Computed values

amorphous SiO2 surface model (OH coverage = 4.1 nm⁻²), band of the bend of OH bonded to Si (mixed with the motion of the slab's own bonds; antisymmetric Si-O stretch of OH bonded to Si; the 2nd highest in wavenumber of 4 such; 2 modes per cell), 1.5 nm² supercell by DFT-PBEsol (remark: not checked against measurements; one small patch, and a learned potential made the glass; rough, from few k-points) -> IR band intensity per simulation cell (sum over both field directions parallel to the surface) 37 km/mol
(2×1) phase of H-covered Si(001), band of the bend of GeH bonded to B, Ge and two Si (2 modes per cell) at the reacting site after the step BH3(g) + H* → BH2* + H2(g) (at a surface Ge atom next to Ge), 2.4 nm² supercell by r2SCAN+rVV10 (remark: not checked against measurements; this method's intensities are noisy on Si and Ge, and weak ones by twofold or more; the product may have lower forms) -> absolute IR intensity A per cell (E-field perpendicular to the surface) 0.8 km/mol